{"compound": "tetragonal Cu2ZnSnS4 (copper zinc tin sulphide)", "space_group": "No. 82", "system": "sodium on the zinc site (NaZn), 1 in 4", "method": "BEEF-vdW", "remark": "doubtful", "energy of substitution [eV]": 0.11}
{"compound": "tetragonal Hf2MnPd9", "space_group": "No. 123", "system": "scandium on the hafnium site (ScHf), 1 in 4", "method": "r2SCAN", "energy of substitution [eV]": 0.16}
{"compound": "Li2CN2", "space_group": "I4/mmm", "system": "(100) surface, 7.3 Å film", "method": "PBE0@PBE", "computed VBM–CBM gap [eV]": 5.23}
{"compound": "tetragonal Rh4CuAl5", "space_group": "No. 123", "system": "(101) slab, 11.6 Å film", "method": "HISS", "computed VBM–CBM gap [eV]": 0.00}
{"compound": "orthorhombic Mn2Fe4GeGa", "space_group": "No. 38", "method": "PBEsol", "average volume per atom [Å^3/atom]": 11.3}
{"compound": "delafossite copper(I) gallium oxide", "space_group": "No. 166", "system": "niobium on the gallium site (NbGa), 14.3% Nb", "method": "MS1", "remark": "doubtful", "total spin magnetic moment of the cell [μB]": 1.926}
{"compound": "BaZnAlSi2", "space_group": "I-4m2", "method": "r²SCAN+SOC", "density of states N(E) averaged over approximately EF ± 0.4 eV [states/eV per atom]": 0.346}
{"compound": "monoclinic Ca2SOCl2", "space_group": "No. 5", "method": "HSE06+D3", "computed VBM–CBM gap [eV]": 3.49}
{"compound": "Pt2Pd8Bi", "space_group": "P-1", "system": "neutral Pt vacancy, 33-atom cell", "method": "PBEsol", "density of states N(E) averaged over approximately EF ± 0.4 eV [states/eV per atom]": 1.208}
{"compound": "YbAl2Ge2", "system": "(0001)-oriented slab, about 14 Å thick, with Cd for the outermost Al", "method": "rMS-RPBEl", "remark": "doubtful", "electron work function [eV]": 4.11}
{"compound": "monoclinic EuIn4", "space_group": "No. 12", "system": "(100) slab, 11.1 Å film", "method": "r2SCAN", "magnetic moment [μB per atom]": 1.42}
{"compound": "monoclinic PtNi3Si4", "space_group": "No. 11", "system": "(010) slab, 5.1 Å film", "method": "PBEsol", "surface formation energy [J/m²]": 1.96}
{"compound": "monoclinic La3Ag4Sn2Ge2", "space_group": "No. 12", "method": "HSEsol", "density of states N(E) averaged over approximately EF ± 0.4 eV [states/eV per atom]": 0.229}
{"compound": "rutile-type iridium(IV) oxide", "system": "tellurium on the iridium site (TeIr), 1 in 16", "method": "MACE-MPA-0 (machine-learned potential)", "energy of substitution [eV]": 0.18}
{"compound": "FeBiO4", "space_group": "Cmmm", "system": "neutral O vacancy (4-fold site), 24-atom cell", "method": "HSE12", "remark": "doubtful: a label or description may not fit the structure that was computed", "total spin magnetic moment of the cell [μB]": 20}
{"compound": "orthorhombic HfPtGe", "space_group": "No. 62", "system": "neutral germanium on the platinum site (GePt), 24-atom cell, from the pure elements", "method": "r2SCAN", "formation energy E_f [eV]": 3.06}
{"compound": "monoclinic Hf3Pt2Se10", "space_group": "No. 12", "method": "r²SCAN+D3(BJ)", "a-axis length [Å]": 13.94, "unit cell dimension b [Å]": 3.729, "unit-cell edge length c [Å]": 13.97, "angle between the a and c axes of the conventional cell [degrees]": 90.98}
{"compound": "cubic NbFeCo4", "space_group": "No. 216", "system": "neutral niobium on the iron site (NbFe), 24-atom cell, from the pure elements", "method": "OFR2", "remark": "doubtful: it includes the strain energy of another functional's geometry", "formation energy E_f [eV]": -0.06}
{"compound": "tetragonal CaY2Cu", "space_group": "No. 123", "system": "gold on the copper site (AuCu), 1 in 8", "method": "r2SCAN", "a-axis length [Å]": 3.552, "unit-cell edge length c [Å]": 9.325, "average nearest-neighbor distance at the 8-coordinate dopant site [Å]": 3.037, "change in average atomic volume [%]": 0.760}
{"compound": "tetragonal Ca2MgAg4Al3", "space_group": "No. 115", "method": "PBEsol", "density of states N(E) averaged over approximately EF ± 0.4 eV [states/eV per atom]": 0.508}
{"compound": "Ti2V2C3N", "space_group": "R-3m", "system": "(11-20) surface, 7.4 Å film", "method": "HLE17", "electron work function [eV]": 4.58}
{"compound": "Mn4CuAl5", "space_group": "P4/mmm", "system": "neutral Cu vacancy, 40-atom cell, from the pure elements", "method": "PET-OMat-S (machine-learned potential)", "formation energy E_f [eV]": 0.72}
{"compound": "Hf5TaAg2", "space_group": "P-4m2", "method": "BEEF-vdW", "density of states N(E) averaged over approximately EF ± 0.4 eV [states/eV per atom]": 0.960}
{"compound": "CsTlF2", "space_group": "C2/m", "method": "HSE06", "average volume per atom [Å^3/atom]": 26.4}